With DFT (r2SCAN), we obtain for Hf4RuRh3 (P4/mmm) a real permittivity ε′ at 633 nm of -1.9 and an ε_2 at 633 nm of 11.

Calculations on CaRh2O4 (Fd-3m) with DFT (r2SCAN) yield a number of 4d electrons per rhodium atom in filled states of 7.3, a barycentre of the filled part of the Rh 4d band referenced to the valence band edge E_v of -2.29 eV, a number of 2p electrons per oxygen atom in filled states of 5.0 and a barycentre of the filled part of the O 2p band referenced to the valence band edge E_v of -4.50 eV.

Calculations on KEuFe4P4 (P4/mmm) with DFT (r2SCAN) yield a net magnetization of 0.00 Bohr magnetons per atom.

Calculations on HfCr2Pt9 (P4/mmm) with DFT (r2SCAN) yield an enthalpy of formation of -0.60 eV atom⁻¹.

Calculations on Rh4Zn3Ge (I4/mmm) with DFT (r2SCAN) yield an interband ε_2 at 0.5 eV of 14, an interband ε_2 at 0.75 eV of 14, an interband ε_2 at 1 eV of 15, an interband ε_2 at 1.25 eV of 16, an interband ε_2 at 1.5 eV of 17 and an interband ε_2 at 2 eV of 16.

Calculations on Ca2Al2Ge3 (C2/m) with DFT (r2SCAN) yield a G of 34.4 GPa, a Young's modulus of elasticity of 85.6 GPa, a lateral contraction ratio ν of 0.25, a density of 3.68 g cm⁻³, a bulk modulus of elasticity of 55.7 GPa and a universal elastic anisotropy (A_U) of 0.35.

With r²SCAN+rVV10, we obtain for Cu3MoCl9 (Cc) an enthalpy of formation of -0.86 eV atom⁻¹.

With DFT (r2SCAN), we obtain for Sc5CP2 (Pbam) a shortest Sc–C bond length of 2.22 angstrom and a shortest Sc–P bond length of 2.64 angstrom.

With DFT (r2SCAN), we obtain for Cs2RbEuF6 (P21/c) a net magnetization of 0.31 T.

Calculations on In2HfBr6 (R-3) with r²SCAN+rVV10 yield an energy spacing of the two uppermost valence bands of 0.22 eV.

Calculations on kieserite (MgSO4·H2O) with DFT (r2SCAN) yield a ⟨V_Bader⟩(Mg) of 4.7 Å^3, a ⟨V_Bader⟩(H) of 1.6 Å^3, a ⟨V_Bader⟩(S) of 3.4 Å^3 and a ⟨V_Bader⟩(O) of 15.5 Å^3.

With r²SCAN+rVV10, we obtain for C12H14N2S6 (P-1) an effective mass of electrons of 5.90 m_0.

With hybrid DFT (HSE06), we obtain for CsSrMnCl6 (C2) a magnitude of the largest Mn magnetic moment within atomic spheres of 3.74 μB.

Calculations on KZnAs (P-6m2) with r²SCAN+rVV10 yield an elastic constant C11 of 115 GPa, an elastic constant C12 of 34.1 GPa, an elastic constant C13 of 7.8 GPa, an elastic constant C33 of 50.0 GPa and an elastic constant C44 of 15.1 GPa.

Calculations on ZrTi2Se6 (C2/m) with hybrid DFT (HSE06) yield a calculated smallest direct band-gap energy E_g,dir of 0.44 eV, a bandgap calculated with spin–orbit coupling (SOC) of 0.06 eV and a calculated spin-orbit-corrected direct band-gap energy of 0.26 eV.

Calculations on CaAuZn3 (Cmcm) with DFT (r2SCAN) yield a V_zz(Ca) of 1.90 ×10²¹ V/m², a (V_xx − V_yy)/V_zz at the Ca site of 0.05, a size of the Ca NMR quadrupolar coupling C_Q of 1.87 MHz and a highest pure quadrupole resonance frequency of calcium of 0.401 MHz.

With DFT (r2SCAN), we obtain for NiRhVS4 (Imma) a ⟨V_Bader⟩(Ni) of 12.7 Å^3, a ⟨V_Bader⟩(Rh) of 13.9 Å^3, a ⟨V_Bader⟩(V) of 9.2 Å^3 and a ⟨V_Bader⟩(S) of 20.0 Å^3.

With DFT (r2SCAN), we obtain for KH3Cl4 (R-3c) a shortest H–Cl bond length of 1.34 angstrom and a shortest K–Cl bond length of 3.21 angstrom.

Calculations on LaTiPt2Al (I-4m2) with DFT (r2SCAN) yield a ρλ product along the least favorable axis of 45.7 ×10⁻¹⁶ Ω m².

With DFT (r2SCAN), we obtain for NaCaF4 (C2/m) a m_e* along [10−1] of 1.2 m_0, a m_e* along [101] of 22 m_0 and an electron effective mass along b of 35 m_0.

With r²SCAN+U, we obtain for LiScVO4 (Imma) a formation energy relative to the convex hull of 68 meV/atom and a density of 3.59 g cm⁻³.

Calculations on Hf3VMn8 (P3m1) with DFT (r2SCAN) yield a ⟨V_Bader⟩(Hf) of 15.5 Å^3, a ⟨V_Bader⟩(V) of 14.0 Å^3 and a ⟨V_Bader⟩(Mn) of 15.6 Å^3.

Calculations on SrVSi2O7 (Cmcm) with r²SCAN+U yield a number of 3d electrons per vanadium atom in filled states of 3.0, a barycentre of the filled part of the V 3d band referenced to the valence band edge E_v of -3.24 eV, a number of 3p electrons per silicon atom in filled states of 0.9, a barycentre of the filled part of the Si 3p band referenced to the valence band edge E_v of -6.25 eV, a number of 2p electrons per oxygen atom in filled states of 5.1 and a barycentre of the filled part of the O 2p band referenced to the valence band edge E_v of -4.21 eV.

With DFT (r2SCAN), we obtain for Ti5Pd4P4 (I4/m) a small-sphere absorption in water over the 400–700 nm range of 15 μm²/μm³ and a small-sphere absorption in water over the 700–1350 nm range of 5.0 μm²/μm³.

With DFT (r2SCAN), we obtain for Ta2Nb4C3As3 (C2/c) a plasma frequency of 4.54 eV, a root-mean-square Fermi velocity of 5.96 ×10⁵ m/s, an electrical resistivity times electron MFP of 14.8 ×10⁻¹⁶ Ω m², a ħω_p,min of 4.37 eV, a largest intraband plasma frequency of 4.78 eV and a product of resistivity and electron mean free path along the most favourable axis of 14.0 ×10⁻¹⁶ Ω m².

Calculations on Zr2TiPt4Sb4 (I-42m) with DFT (r2SCAN) yield a shortest Ti–Pt bond length of 2.59 angstrom, a shortest Pt–Sb bond length of 2.70 angstrom and a shortest Zr–Pt bond length of 2.71 angstrom.

With DFT (r2SCAN), we obtain for TlAc3O6 (Cmc21) a number of 5f electrons per actinium atom in filled states of 0.4, a barycentre of the filled part of the Ac 5f band referenced to the valence band edge E_v of -1.23 eV, a number of 2p electrons per oxygen atom in filled states of 4.8 and a barycentre of the filled part of the O 2p band referenced to the valence band edge E_v of -1.22 eV.

With r²SCAN+rVV10, we obtain for C10H8O8Zn (C2/c) an elastic constant C11 of 32.7 GPa, an elastic constant C12 of 13.5 GPa, an elastic constant C13 of 12.8 GPa, an elastic constant C22 of 46.4 GPa, an elastic constant C23 of 22.1 GPa and an elastic constant C33 of 34.9 GPa.

With DFT (r2SCAN), we obtain for Na3La9O3(BO3)8 (P-62m) a shortest B–O bond length of 1.37 angstrom, a shortest La–O bond length of 2.41 angstrom and a shortest Na–O bond length of 2.43 angstrom.

Calculations on YbNiH3 (Pm-3m) with DFT (r2SCAN) yield an enthalpy of formation of -0.55 eV atom⁻¹.

Calculations on MgAg4Au5 (P4/mmm) with DFT (r2SCAN) yield a N(E_F) including spin-orbit coupling of 0.27 per eV per atom.

Calculations on alpha-dimagnesium tricarbide with DFT (r2SCAN) yield a ⟨V_Bader⟩(Mg) of 5.6 Å^3 and a ⟨V_Bader⟩(C) of 17.1 Å^3.